Task: estimate the r2SCAN+rVV10 result for Y₂CuInSe₄ [Cmcm, #63].
Answer: formation energy -1.48 eV per atom

Q: What does r2SCAN give for CaY3Mn4Si4 [P4mm]?
A: The volume is 19.6 Å³ per atom.

Q: What does HSE06 give for LuHCl₂ [P6₃/mmc, #194]?
A: The volume is 21.3 Å³ per atom.

Task: estimate the PBE result for Cs₃SrCa₂Bi₃ [Cmme, #67].
Answer: formation energy -0.73 eV per atom

Q: What does PBEsol, harmonic give for Cs4Au3I13 [Im-3] (element: Cs)?
A: The lowest optical phonon at Γ (negative if imaginary) by PBEsol is 11 cm⁻¹, the highest phonon at Γ without the LO shift by PBEsol is 184 cm⁻¹, the lowest phonon among the waves that double the cell (negative if imaginary) by PBEsol is 12 cm⁻¹, the most imaginary phonon (negative, or 0 if there is none) by PBEsol is 0 cm⁻¹, the top of the phonon spectrum by PBEsol is 184 cm⁻¹ and the mean phonon frequency by PBEsol is 62 cm⁻¹.

Q: What does r2SCAN, by a search for non-collinear orders give for KMnRhS₃ [R3̄m, #166]?
A: The net moment with spins free to turn is 0.00 μB per formula unit.

Q: What does r2SCAN give for Cu3Mg4HfO12 [Im-3] (remark: the magnetic order is undecided)?
A: The largest atomic moment is 0.26 μB, the magnetisation is 0.18 T and the lead of parallel spins over the best other order is 3 meV per magnetic atom.

Task: estimate the HSE06 result for Rb2KCu3P2 [R-3m].
Answer: calculated least direct gap 2.10 eV

Q: What does r2SCAN+rVV10 give for RaCdBr₄ [I4₁/a, #88]?
A: The formation energy is -1.73 eV per atom.

Task: estimate the r2SCAN+U result for NaVWSbO8 [P2].
Answer: formation energy -2.03 eV per atom

Q: What does r2SCAN give for Li₃Sc₃Nb₂C₄ [R3̄m, #166]?
A: The magnetisation is 0.04 T and the size of the spin polarisation at Fermi level is 5 %.

Q: What does r2SCAN+U give for BaFe2O4 [I-4]?
A: The calculated least direct gap is 3.34 eV.

Q: What does r2SCAN+rVV10 give for BaAg4TeSe2 [Cmcm]?
A: The volume is 25.0 Å³ per atom.

Task: estimate the PBE result for Ca₂RuH₆ [Fm3̄m, #225].
Answer: volume 10.4 Å³ per atom

Task: estimate the r2SCAN result for Ta₃B₈ [P6/mmm, #191].
Answer: volume 9.6 Å³ per atom

Task: estimate the r2SCAN result for LaAcPt₂Ge₆ [P4mm, #99].
Answer: formation energy -0.79 eV per atom

Task: estimate the PBE result for fluorite-type CoSi₂ [Fm3̄m, #225].
Answer: shear modulus 68 GPa and Young's modulus 181 GPa
In the lab, it shows a Young's modulus of 160 GPa.

Task: estimate the r2SCAN result for ScAg₂Si₂ [I4/mmm, #139] (spin-restricted).
Answer: volume 17.4 Å³ per atom

Task: estimate the r2SCAN result for YbPtP [P6̄m2, #187].
Answer: net magnetic moment 0.00 μB per atom

Task: estimate the r2SCAN result for Th₃Be₂Si₂C [R3̄m, #166].
Answer: volume 19.1 Å³ per atom

Q: What does HSE06 give for Sr2PaCmO6 [P21/c]?
A: The calculated band gap is 4.58 eV.

Task: estimate the r2SCAN result for La₂Pt₂Sb [C2/c, #15].
Answer: calculated band gap 0.00 eV

Q: What does r2SCAN+rVV10 give for CsRbKSb [F-43m]?
A: The bulk modulus is 15 GPa.

Q: What does r2SCAN give for BaFeO(BO₃) [P6̄, #174]?
A: The largest atomic moment is 3.77 μB, the magnetisation is 0.00 T and the lead of parallel spins over the best other order is -140.8 meV per magnetic atom.